Computed values

formula & space group & case & experiment & theory & result \\
\hline
monoclinic LiBePO$_4$ & Pc, #7 & - & - & hybrid DFT (HSE06) & net magnetic moment 0.00 μB/atom \\
monoclinic AsCl$_9$ & C2/c, #15 & - & - & r²SCAN+D3 & volume 30.2 Å³/atom \\
SrEuRu4As4 & P4/mmm & - & - & DFT (r2SCAN) & formation energy -0.78 eV/atom \\
tetragonal GeF$_4$ & I4$_1$/amd, #141 & - & - & r²SCAN+rVV10 & formation energy -2.50 eV/atom \\
tetragonal MgMn$_2$GeN & P4/mmm, #123 & - & - & DFT (r2SCAN) & density 5.33 g/cm³; energy above competing phases 86 meV/atom; cohesive energy 3.79 eV/atom; states at Fermi level 0.38 per eV per atom \\
Cu4WSe5 & I-4 & - & - & hybrid DFT (HSE06) & calculated least direct gap 1.89 eV \\
monoclinic U$_2$C$_2$As & C2/m, #12 & - & - & DFT (r2SCAN) & formation energy -0.65 eV/atom \\
FeNbO4 & P21212 & transition: Néel & FeNbO4 (monoclinic, P2/c): Néel temperature 36.81 K (magnetisation) & r²SCAN+rVV10 fit to orders, Monte Carlo & Néel temperature by the fit to orders 413 K \\